[GGA-PBEsol] CrW2NbC4 in Pmm2, orthorhombic: ΔE_f = -0.15 eV atom⁻¹